DFT results

formula & symmetry & system & theory & remark & result \\
\hline
silicon & - & C_Si-Pt_Si pair & r2SCAN & - & binding energy of the complex (isolated defects minus complex) for (C_Si-Pt_Si)× formed from C_Si× + Pt_Si× 0.61 eV; binding energy of the complex (isolated defects minus complex) for (C_Si-Pt_Si)′ formed from C_Si× + Pt_Si′ 0.52 eV \\
beta-gallium(III) oxide & - & C_O-Li_Ga pair & HSE06 & C_O–Li_Ga(+4) has rearranged away from the named sites & binding energy of the complex (isolated defects minus complex) for EF = Ev + Eg/2 5.87 eV \\
monoclinic HfO2 & P21/c & Si on Hf's site next to a vacancy of Hf & HSE06 & Si_Hf–v_Hf(-4) may not be converged; Si_Hf–v_Hf can rearrange into a lower defect; v_Hf(-4) may not be converged & binding energy of the complex (isolated defects minus complex) for (Si_Hf-V_Hf)′′′′ formed from Si_Hf× + V_Hf′′′′ 2.36 eV \\
wurtzite GaN & P63mc & C on Ga's site next to Zn on Ga's site & HSE06 & - & binding energy of the complex (isolated defects minus complex) for (C_Ga-Zn_Ga)• formed from C_Ga• + Zn_Ga× 1.30 eV; binding energy of the complex (isolated defects minus complex) for (C_Ga-Zn_Ga)× formed from C_Ga• + Zn_Ga′ 0.65 eV \\
bixbyite indium(III) oxide & - & Fᵢ-Hᵢ pair & HSE06 & F_i can rearrange into a lower defect & binding energy of the complex (isolated defects minus complex) for (Fᵢ-Hᵢ)• formed from Fᵢ× + Hᵢ• 0.18 eV; binding energy of the complex (isolated defects minus complex) for (Fᵢ-Hᵢ)× formed from Fᵢ′ + Hᵢ• 0.88 eV \\
HZO & Pc & V_Hf-V_O pair, an ordered alloy & HSE06 & v_Hf can rearrange into a lower defect & binding energy of the complex (isolated defects minus complex) for (V_Hf-V_O)′′ formed from V_Hf′′′′ + V_O•• 2.99 eV; binding energy of the complex (isolated defects minus complex) for (V_Hf-V_O)′′′ formed from V_Hf′′′′ + V_O• 1.73 eV \\
beta-silicon nitride & P6₃/m & Ge_Si-Mg_Si pair & HSE06 & Ge_Si–Mg_Si(-2) is lower with its parts further apart & binding energy of the complex (isolated defects minus complex) for EF = Ev + Eg/2 -0.10 eV \\
monoclinic ZrO2 & P21/c & Mg on Zr's site next to Si on Zr's site & HSE06 & the host may rearrange around Mg_Zr–Si_Zr(+1); a lower state of Mg_Zr–Si_Zr(+1) may be missing; the host may rearrange around Mg_Zr(+2) & binding energy of the complex (isolated defects minus complex) for Fermi level at the host's own trapped hole's level 0.48 eV \\
α-quartz SiO2 & P3221 & F on O's site next to a vacancy of O & HSE06 & F_O–v_O(+3) may not be converged & binding energy of the complex (isolated defects minus complex) for (F_O-V_O)••• formed from F_O• + V_O•• -0.80 eV \\
4H-silicon carbide & - & Cl_C-N_C pair & HSE06 & - & binding energy of the complex (isolated defects minus complex) for (Cl_C-N_C)••• formed from Cl_C•• + N_C• -0.70 eV; binding energy of the complex (isolated defects minus complex) for (Cl_C-N_C)•• formed from Cl_C• + N_C• 0.11 eV; binding energy of the complex (isolated defects minus complex) for (Cl_C-N_C)• formed from Cl_C× + N_C• 0.31 eV; binding energy of the complex (isolated defects minus complex) for (Cl_C-N_C)× formed from Cl_C′ + N_C• 0.56 eV; binding energy of the complex (isolated defects minus complex) for (Cl_C-N_C)′ formed from Cl_C′ + N_C• + e⁻ 0.64 eV \\
germanium & - & S_Ge-Si_Ge pair & HSE06 & - & binding energy of the complex (isolated defects minus complex) for p-type limit, EF = Ev -0.05 eV; binding energy of the complex (isolated defects minus complex) for EF = Ev + Eg/2 0.01 eV; binding energy of the complex (isolated defects minus complex) for n-type limit, EF = Ec 0.05 eV; binding energy of the complex (isolated defects minus complex) for neutral defects 0.05 eV \\
gallium arsenide & - & O_As-Se_As pair & HSE06 & the host may rearrange around O_As–Se_As(0); the host may rearrange around O_As(-1) & binding energy of the complex (isolated defects minus complex) for (O_As-Se_As)× formed from O_As′ + Se_As• 0.86 eV \\
alpha-aluminum oxide & R3̄c & F_O-La_Al pair & HSE06 & the host may rearrange around F_O–La_Al(+3) & binding energy of the complex (isolated defects minus complex) for (F_O-La_Al)••• formed from F_O• + La_Al•• -0.18 eV \\
wurtzite AlN & P63mc & Hf on Al's site next to Sc on Al's site & HSE06 & - & binding energy of the complex (isolated defects minus complex) for (Hf_Al-Sc_Al)• formed from Hf_Al• + Sc_Al× 0.01 eV; binding energy of the complex (isolated defects minus complex) for (Hf_Al-Sc_Al)× formed from Hf_Al× + Sc_Al× 0.52 eV; binding energy of the complex (isolated defects minus complex) for (Hf_Al-Sc_Al)′ formed from Hf_Al′ + Sc_Al× 0.78 eV \\
rhombohedral LaAlO3 & R-3c & Ca on La's site next to Mg on Al's site & HSE06 & - & binding energy of the complex (isolated defects minus complex) for neutral defects 0.66 eV \\
IGZO & P2/m & N_O-Fᵢ pair, an ordered alloy & HSE06 & N_O–F_i(+1) can rearrange into a lower defect; the host may rearrange around N_O–F_i(+1); N_O–F_i can rearrange into a lower defect; the host may rearrange around N_O(+2); F_i can rearrange into a lower defect & binding energy of the complex (isolated defects minus complex) for (N_O-Fᵢ)• formed from N_O•• + Fᵢ′ 2.36 eV \\
rutile tin dioxide & - & Nb_Sn-V_Sn pair & HSE06 & Nb_Sn–v_Sn can rearrange into a lower defect; v_Sn(-4) may not be converged; v_Sn can rearrange into a lower defect & binding energy of the complex (isolated defects minus complex) for (Nb_Sn-V_Sn)′′′ formed from Nb_Sn• + V_Sn′′′′ 3.20 eV \\